Computed values

- dissociation of adsorbed O₃ into adsorbed O₂ and O on Ru(10-15): optB88-vdW//rev-vdW-DF2 (remark: the same calculation in rev-vdW-DF2 missed its lab check; it probably has a faster way to split; no saddle, as the path falls straight to the products; further bonds break past the saddle) energy of the proposed path's top above the adsorbed reactant 0.18 eV, energy of the proposed path's top relative to the gas-phase reactant -3.90 eV
- reaction Ti(cyclo[CCHCHCHCHCH])* → Ti* + cyclo[CCHCHCHCHCH]* on Al-terminated γ-TiAl(110): rev-vdW-DF2 (remark: this method missed its lab check; no saddle was found on the path; the top lies below the separated reactants or products) energy of the proposed path's top above the adsorbed reactant 1.71 eV
- breakdown of Mo(CO)₆ already adsorbed on molybdenum (321) into Mo(CO)₅* and CO*: r2SCAN+rVV10//rev-vdW-DF2 (remark: the same calculation in rev-vdW-DF2 missed its lab check; no saddle, as the path falls straight to the products) energy of the proposed path's top above the adsorbed reactant 0.20 eV, energy of the proposed path's top relative to the gas-phase reactant -5.76 eV
- MoSi₂(112) surface reaction MoO₂Cl₂* → MoO₂Cl* + Cl* (tetragonal structure, Si-terminated slab, 8.1 at./nm² of preadsorbed Cl), surface cell area 1.24 nm²: RPBE//rev-vdW-DF2 (remark: the surface itself rearranges; the layer rearranges into a higher form than its reference, and a lower one may exist; it may split as it lands; the layer has a lower arrangement that the search missed; may include a further rebuilding of the surface; no saddle was found on the path; the reactant is unbound in this method, so this means little) energy of the proposed path's top above the adsorbed reactant 0.54 eV
- the reaction CHCCHCHC* → CCHCHC* + CH* on Ir(111): optB88-vdW//rev-vdW-DF2 (remark: the same calculation in rev-vdW-DF2 missed its lab check; no saddle, as the path falls straight to the products) energy of the proposed path's top above the adsorbed reactant 0.99 eV